Within rev-vdW-DF2//r²SCAN+rVV10, the etch step (*Ge)SiH2F → *GeH + SiHF(g) (SiHF leaving) on hydrogen-terminated germanium (111) with one Ge-H bond per top-layer atom (1.25 nm² surface cell) (remark: r2SCAN+rVV10 missed its lab check on desorption) is found to have a ΔE_rxn (to separated products) of 2.40 eV.

Within r²SCAN+rVV10, the reaction Si-O + HCl → Si-Cl + H-O of one molecule with one Si-O bond in borosilicate glass (BSG) with 4 B atoms per 15 Si atoms (Si₃₀B₈O₇₂ cell) (mean value for 3 representative bonds) (remark: this method missed its lab check on reaction energies; the glass is a bond-switching model) is found to have a ΔE_rxn (vs. free molecule + empty glass, negative = favourable) of 0.89 eV.